At the r²SCAN+U+rVV10 level, a (01$\bar{1}$)-oriented surface of Ni(NO$_3$)$_2$ (nickel(II) nitrate) (space group P$\bar{1}$) shows an ionization energy of 7.5 eV.
At the r²SCAN level, ZnAlCrS$_4$ (space group P3m1) shows a volume of 20 Å³ per atom.